{"compound": "Be2CdTe3", "space_group": "I4/mmm", "method": "SevenNet-0 (machine-learned potential)", "volume per atom [A^3/atom]": 23}
{"compound": "CoRu7", "space_group": "P-6m2", "method": "r²SCAN", "density of states within about 0.2 eV of the Fermi energy [states/eV per atom]": 0.842, "degree of spin polarisation around EF [%]": -4.90, "maximum site-projected spin moment [Bohr magnetons]": 1.761}